Calculated properties

Formula  Symmetry  System  Functional  Strain energy per atom [meV per atom]  Average in-plane stress (tensile positive) [GPa]
ZrTi₃O₈  C2/m, #12  biaxial ε∥ = -2%, (001) plane  GFN1-xTB (tight binding)  5.736  -4.716